Simulation summary

When RuCuAl$_{4}$ (P4/mmm) (+2% biaxial strain parallel to (001)) is calculated with MACE-MPA-0 (machine-learned potential), the energy difference ΔE with respect to the unstrained lattice is 9.815 meV per atom and the half-trace of the in-plane stress tensor (compression negative) is 4.569 GPa.
When an ultrathin sheet of BN (in-plane ε$_{xx}$ = ε$_{yy}$ = +1%) is calculated with LDA, the energy difference ΔE with respect to the unstrained lattice is 5.972 meV per atom and the mean normal membrane stress (tension positive) is 3.481 N/m.